Crystal & Space group & Case & Method & Remark & Result \\
\hline
amorphous gallium-zinc oxide (2:1 Ga:Zn) & - & O atom (neighbours Ga at 1.85 Å (which has 4 O), Ga at 1.88 Å (5 O), Ga at 1.93 Å (4 O); 2.61 Å from the defect) at an O vacancy (charge 0; the missing O was bonded to 2 Ga and 1 Zn; nearest metals Ga at 1.4 Å, Zn at 1.7 Å, Ga at 1.8 Å, Zn at 3.3 Å and Ga at 3.5 Å), convolved with a 1 eV broadening function, energies calibrated on the observed peak of ZnO & LAK with a full core hole on r2SCAN geometries & not checked against measurements; a learned potential made the glass & O K-edge absorption cross section at the 1st of 3 peaks 1.07 Mb; O K-edge XAS peak cross-section (peak 2 of 3) 0.80 Mb; oxygen K-edge X-ray absorption cross section at peak 3 of 3 0.72 Mb \\
the aqueous cleavage of the Si-C bond of Si(OH)3-CH2F (a cluster model of a low-k film, as made or after a plasma) by water & - & 3 further explicit waters, in pure water, associative path & ωB97M-V/SMD//B3LYP-D4 & this method missed its lab check; the change with temperature is unreliable & ΔG‡ at 80 °C (maximum rise in G from the reactants or any prior minimum) 187.6 kJ mol⁻¹; log10 of the Eyring rate constant per bond (s⁻¹) in pure water at 80 °C -14.9; ΔG‡ at 160 °C (maximum rise in G from the reactants or any prior minimum) 202.6 kJ mol⁻¹; log10 of the Eyring rate constant per bond (s⁻¹) in pure water at 160 °C -11.5 \\
monoclinic ZrO$_2$ & - & Os substituting for Zr, net charge -2 e & r²SCAN & such values missed their lab check, which had only other elements & Zr 3d initial-state CLS (binding-energy scale, perfect-crystal reference) of one atom at a distance of 2.8 Å from the defect centre -0.61 eV; zirconium 3d initial-state core-level shift (CLS) in binding energy with respect to the pristine crystal, for the one atom with the lower value among 2 inequivalent types 3.3 Å from the center of the defect -0.49 eV; initial-state Zr 3d core-level binding energy shift relative to the pristine crystal for an atom 3.3 Å from the defect center (higher value of 2 inequivalent site types at that distance) -0.31 eV; Zr 3d initial-state CLS (binding-energy scale, perfect-crystal reference) of one atom at a distance of 3.5 Å from the defect centre -0.36 eV; Zr 3d initial-state CLS (binding-energy scale, perfect-crystal reference) of one atom at a distance of 3.6 Å from the defect centre -0.39 eV; Zr 3d initial-state CLS (binding-energy scale, perfect-crystal reference) of one atom at a distance of 3.7 Å from the defect centre -0.48 eV \\
hydroxylated anatase TiO2(001), with 4.7 terminal OH per nm² & - & C atom (in C7H20NSi, which has no bond to the surface; bonded to 3 H and Si; C-Si 1.85 Å; one of 2 alike) of reacted SiMe3(NEt2) (turned into C7H20NSi (with H from the slab, with no bond to the surface)), coverage 0.78 per nm² & PBEsol ΔSCF on r2SCAN+rVV10 geometries & its lab check passed, but had no case like this; the real surface's full reconstruction is left out; other products may be lower & BE(C 1s) relative to E$_{vac}$ of the surface prior to adsorption (single-line experimental calibration) 290.19 eV \\
vacant oxygen site near the boundary between amorphous SiO$_2$ and the (010) face of β-phase Ga$_2$O$_3$ & - & 4.3 Å from interface 1 in a-SiO$_2$, coordinated by 2 Si & r²SCAN & one site in one model; a nearby site is lower; a lower state of another sort isn't counted; not converged with the cell's size; the same calculation in HSE06 missed its lab check & disproportionation energy U_eff for 2 D^q → D^(q+1) + D^(q−1), q = +1 -1.72 eV \\
amorphous indium-zinc oxide (2:1 In:Zn) & - & O atom (bonded to 4 In; to 3 In without the defect; 2.52 Å from the defect) at an O vacancy holding two H (charge 0; as two H on metals; the missing O was bonded to 3 In and 1 Zn; nearest metals In at 2.0 Å, In at 2.1 Å, In at 2.4 Å, Zn at 2.7 Å and In at 3.3 Å) & r²SCAN & such values missed their lab check; a learned potential made the glass & ¹⁷O quadrupolar coupling constant C_Q 2.68 MHz; asymmetry parameter η of the electric field gradient tensor 0.82 \\
hydroxylated α-Al2O3(0001), with 5.1 terminal OH and 5.1 bridging OH per nm² & - & O atom (bonded to C, and to Al of the surface) of intact adsorbed acetylacetone (enol), coverage 0.73 per nm² & HSE06 ΔSCF on r2SCAN+rVV10 geometries & not checked against measurements; a bond of the surface opens & core-level shift (CLS) of O 1s with respect to O bound to C in the free acetylacetone molecule 1.29 eV \\
amorphous SiO2 with 4.1 OH per nm² & - & band of the Si-O stretch of OH bonded to Si (3 modes per cell) at the reacting site before the step O-H* + Si(nPr)(OMe)3 → O-Si(nPr)(OMe)2* + MeOH, 1.5 nm² cell & GGA-PBEsol & such values missed their lab check in r2SCAN+rVV10; one small patch, and a learned potential made the glass; less sure, as it couples to atoms that were held & intensity-weighted centroid of the harmonic frequencies 928 cm^-1 \\
antimony diffusion along the (11$\bar{2}$2)[1$\bar{1}$00] symmetric tilt grain boundary in hexagonal close-packed ruthenium & - & - & GGA-PBEsol & the same calculation in r2SCAN missed its lab check & energy difference between substitutional Sb and the most stable state of Sb there 0.00 eV; energy of substitutional Sb paired with an Ru-site vacancy, relative to the lowest-energy Sb state there 1.88 eV \\
AlN(0001), with three F for every four top Al atoms & - & surface F atom (bonded to Al; 0.1 Å below the adsorbate-free surface's top heavy atom; one of 6 alike) beside intact adsorbed acetylacetone (enol), coverage 1.00 per nm² & PBEsol ΔSCF on r2SCAN+rVV10 geometries & its lab check passed, but had no case like this; the slab has an unscreened polarization field; the slab's own field lowers the top's lines by roughly 0.55 eV against the substrate's; a bond of the surface opens & BE(F 1s) relative to E$_{vac}$ of the surface prior to adsorption (single-line experimental calibration) 690.29 eV \\
WSi$_2$ & No. 139 & Cd substituting for Si & r²SCAN & - & net Bader charge of cadmium 0.01 e; local magnetic moment on Cd 0 Bohr magnetons; trace of the relaxation volume tensor 8.3 Å³; nearest Cd–Si separation 2.61 angstrom; nearest Cd–W separation 2.69 angstrom \\
c-C(CHCH)CHCHCHCH/Rh(100) & - & - & RPBE//rev-vdW-DF2 & the same calculation in rev-vdW-DF2 missed its lab check & energy of formation from CH$_4$(g) and H$_2$(g) 7.72 eV \\
SiO$_2$ layer on the 4H-SiC(1$\bar{1}$00) surface & - & O atom (bonded to 1 C at 1.44 Å and 1 Si at 1.62 Å with an angle of 122°; 2.6 Å from the defect's centre; 1.0 Å into the amorphous SiO2 from the interface) at a Si dangling bond (backed by three C) (charge 0; spin moment 1 μB; 0.4 Å into the 4H-SiC from the interface) in a stack & PBEsol ΔSCF on HSE06 geometries & atoms' shifts narrowly missed their lab check; one small model of the interface & O 1s binding-energy shift excluding final-state screening, vs. the same atom with no defect -0.01 eV; O 1s chemical shift due to final-state effects, relative to the same atom in the defect-free system -0.13 eV \\
freestanding (111)-oriented monoclinic HfO$_2$ (P21/c) thin film with a thickness of 6 cation layers & - & 2 substitutional La (surface-layer Hf site) and 1 V_O per 49 Å² supercell, clean slab & r2SCAN+rVV10 & not checked against measurements & mean effective co-ordination number of lanthanum 5.8; mean La bond distance 2.421 angstrom; average net Bader charge per La atom 2.17 e; minimum La–La separation 3.87 angstrom; shortest La–V_O distance 2.05 angstrom; bond-vector change averaged over bonds far from the dopants 0.01 angstrom \\
glassy In$_2$O$_3$ & - & O atom (bonded to 3 In; 3.86 Å from the defect) at interstitial H (charge -1; as a hydroxyl; nearest metals In at 2.5 Å, In at 2.7 Å, In at 2.8 Å, In at 2.9 Å and In at 2.9 Å) & HSE06 on r2SCAN geometries & such values missed their lab check; a learned potential made the glass; it may ionize in a larger cell; metals trap two of the electrons, and in HSE06 such forms are almost never as stable as charge +1; includes a lasting rearrangement of the glass & ¹⁷O quadrupolar coupling constant C_Q 4.55 MHz \\
TaTiN$_2$ & No. 141 & Bi substituting for Ti, ordered phase of the alloy & r²SCAN & not checked against measurements & dissolution energy of Bi with elemental bulk Bi and Ti as reference states 8.97 eV \\
H$_3$PO$_4$-promoted Si–N hydrolysis of the silicon nitride model cluster Si(NHSiH$_3$)F$_2$-NHSiH$_3$ in water & - & 3 additional explicit water molecules, 1 M etchant, associative mechanism & ωB97M-V/SMD//B3LYP-D4 & this method missed its lab check & G$_{rel}$ of the 1st intermediate (adduct, T = 25 °C, referenced to separated reactants) 23.7 kJ mol⁻¹ \\
O vacancy with added N near the amorphous Al$_2$O$_3$/amorphous InGaZnO$_4$ interface & - & 2.0 Å from interface 1 on the amorphous Al$_2$O$_3$ side & HISS & one site in one model; a lower state of another sort isn't counted; a lower structure may be missing; the defect moves or rebonds away from this site; includes a wider rearrangement of the stack; an unsure charge correction; not checked against measurements & E$_{bind}$ of N (isolated-atom reference, positive = stable against loss of the atom), E$_F$ at the amorphous InGaZnO$_4$ VBM 9.84 eV; energy gain on capture of a free N atom (positive if bound), Fermi level at the centre of the a-InGaZnO$_4$ gap 4.51 eV \\
bare GaN(10$\bar{1}$0) surface & - & surface Ga atom (bonded to 4 N, and to Al of the adsorbate; 1.1 Å below the adsorbate-free surface's top heavy atom) beside reacted AlMe3 (split into CH3Al (on Ga and N) and 2 × CH3 (on Ga)), surface coverage 1.01 nm⁻² & r2SCAN+rVV10 & other products may be lower & minimum Ga–N bond length 1.86 angstrom; longest Ga-N bond distance 1.95 angstrom; Ga(surface)-Al(adsorbate) bond distance 2.46 angstrom \\
Si$_3$H$_8$* → SiH$_3$SiH$_2$SiH$_2$* + H* step on Co/Si-terminated CoSi(100) carrying 0.6 preadsorbed 1,4-diisopropyl-1,4-diazabutadiene (iPr-dad) ligands per nm² & - & 1.56 nm² cell, iPr-dad: 1,4-diisopropyl-1,4-diazabutadiene & harmonic transition-state theory on RPBE//rev-vdW-DF2 & an adsorbed state may be short-lived & log₁₀(k_−1/s⁻¹), reverse step, per site with θ = 1 for each reacting adsorbate, T = 300 °C 10.6 \\
h-BN & - & N-on-B antisite defect, at the measured lattice, charge -1, spin 1/2, about Cs symmetry, nucleus: N with 1 N at 1.42 Å and 2 B at 1.43 to 1.47 Å, 1.42 Å from the atom with the most spin, mean of 2 alike & HSE & a lower, rearranged state exists & ¹⁴N Fermi contact hyperfine constant -4.74 MHz; ¹⁴N anisotropic hyperfine constant b (A∥ = a + 2b) 1.13 MHz; quadrupolar coupling constant C$_Q$ for nitrogen-14 3.68 MHz; η$_Q$ 0.39; ∫(ρ↑ − ρ↓) dV over the atom's Voronoi cell 0.016 electrons; spin-up minus spin-down s occupation in the atom's PAW sphere -0.002 electrons \\
HI(ads) → H(ads) + I(ads) over Mo(110) at 4.5 nm⁻² N(CH$_3$)$_2$ precoverage & - & supercell area of 1.12 nm² & harmonic transition-state theory on RPBE//rev-vdW-DF2 & the layer rearranges into a higher form than its reference, and a lower one may exist; the saddle is mainly another motion than the bond's breaking; the reactant is unbound in this method, so this means little & decadic logarithm of the forward rate coefficient in s⁻¹ at 200 °C 9.7; decadic logarithm of the forward rate coefficient in s⁻¹ at 300 °C 10.3; decadic logarithm of the forward rate coefficient in s⁻¹ at 400 °C 10.7 \\
bare Ir(111) surface & - & ordered monolayer of the sulfonic acid C8H18O3S (R-SO3H → RSO3* + ½ H2, R = octyl), surface density 3.93 molecules per nm², 1 in each cell & optB88-vdW on rev-vdW-DF2 geometries & not checked against measurements; noisy by about 0.05 eV & work function of the surface without the monolayer 5.77 eV \\
SiC & No. 186 & Si_C at a 30° C-core Shockley partial on the (0001) basal plane, 4H polytype, Burgers vector 1/3⟨1-100⟩, line along ⟨11-20⟩, glide plane (0001), core structure: glide set, with its core atoms paired along the line, one defect per 12.3 Å of line & r²SCAN & - & Si nearest-neighbour distance at the dislocation core (q = 0) 1.93 angstrom; Löwdin Q(Si), core site, charge state 0 0.20 e; core-centre distance of the minimum-energy site, charge 0 0.5 angstrom; excess Voronoi volume of its most stable site in the clean dislocation core, for charge state 0 -4.3 % \\
quartz-type GeO$_2$ & - & Al–H complex ($\mathrm{Al_{Ge}}$–$\mathrm{H_{i}}$), charge 0, C1 symmetry, local vibrational mode: the 3rd highest of 6, in a phonon gap & r²SCAN & its lab check passed, but had no case like this & harmonic frequency ω 675 cm^-1; harmonic vibrational frequency of the deuterated defect (H → D) 656 cm^-1; harmonic LVM frequency with one ¹⁶O located 0.98 Å from the defect H replaced by ¹⁸O 670 cm^-1 \\
aqueous cleavage of the Si-H bond of Si-H on the dimer of a nine-atom cage cut from Si(100) and capped with H (a cluster model of silicon) by water (helped by NH3) & - & 3 additional explicit water molecules, 1 M etchant, associative mechanism & ωB97M-V/SMD//B3LYP-D4 & this method missed its lab check & relative Gibbs energy of the pre-reactive complex (25 °C, separated reactants as zero) 29.5 kJ mol⁻¹; ΔG‡(TS1) vs. separated reactants (Si–O formation + H transfer, 25 °C) 78.0 kJ mol⁻¹; free energy ΔG of the reaction intermediate referenced to infinitely separated reactants (adduct, 25 °C) 65.2 kJ mol⁻¹; Gibbs energy ΔG of the second TS (silicon–hydrogen bond cleavage and 2 hydrogen transfers) relative to the separate reactants at 25 °C 108.4 kJ mol⁻¹; free energy of the product complex with respect to the isolated reactants at 25 °C -21.4 kJ mol⁻¹ \\
a Ge dangling bond (backed by two Si and one Ge) near the interface of SiO2 on relaxed Si0.5Ge0.5(001) & - & 1.4 Å into the Si0.5Ge0.5 from interface 1, total charge +1, reaction: Ge-H + H on an anion → bare Ge + H2 & HSE & one path at one site in one model; the reactants have a lower arrangement; this method missed its lab check & energy of the initial structure minus the summed energies of a lone neutral dangling bond, a gas-phase H$_2$ molecule and a hole at the Si$_{0.5}$Ge$_{0.5}$ VB maximum 0.39 eV \\
CNH(a) → CN(a) + H(a) on Ti$_5$Si$_3$(0001)-Si/Ti & - & - & harmonic transition-state theory on r2SCAN+rVV10//rev-vdW-DF2 & the same calculation in rev-vdW-DF2 missed its lab check on barriers; run without spin, with rev-vdW-DF2's change with spin added; the program warned about an electronic state & log₁₀(k_−1/s⁻¹), reverse step, per site with θ = 1 for each reacting adsorbate, T = 300 °C 3.8 \\
Ca/Hf co-substituted AlN in the layered hexagonal phase, kept flat, with cation-site fractions of 16.7% and 16.7%, respectively & - & on a wurtzite-phase (0001) template at +3% epitaxial strain, single quasirandom Al$_{32}$Ca$_8$Hf$_8$N$_{48}$ supercell & r2SCAN+rVV10 & not checked against measurements & energy relative to the wurtzite film 149.0 meV per formula unit \\
amorphous indium-zinc oxide (1:5 In:Zn) & - & O atom (bonded to 2 In and 1 Zn; 3.03 Å from the defect) at an O vacancy (charge 0; the missing O was bonded to 2 In and 2 Zn; nearest metals In at 1.2 Å, Zn at 2.0 Å, In at 2.5 Å, Zn at 2.7 Å and Zn at 3.6 Å) & r²SCAN & such values missed their lab check; a learned potential made the glass & ¹⁷O quadrupolar coupling constant C_Q 4.46 MHz; asymmetry parameter η of the electric field gradient tensor 0.26 \\
reaction Si2H6* → 2 SiH3* on Ni-terminated δ-Ni2Si(100) (axes b < a < c) precovered with 5.7 CO per nm² & - & supercell area of 1.05 nm² & rev-vdW-DF2 & this method missed its lab check on clean surfaces' barriers; the layer rearranges into a higher form than its reference, and a lower one may exist & reverse activation energy relative to the separately adsorbed products 1.19 eV; E$_{TS}$ − E(gas-phase reactant) -1.19 eV; coverage-induced shift of the transition-state energy from its clean-surface value, both relative to the gas phase 1.02 eV \\
hafnon (HfSiO$_4$) & - & P–vacancy complex ($\mathrm{P_{Si}}$–$\mathrm{Va_{Hf}}$), charge -3, C2v symmetry, atom: the defect's P, with 4 O as neighbours & r²SCAN & - & Einstein frequency along the stiffest axis (all other atoms fixed) 837 cm^-1; Einstein wavenumber along the intermediate principal axis (all other atoms fixed) 754 cm^-1; single-atom vibrational frequency in the softest direction with all other atoms frozen 639 cm^-1 \\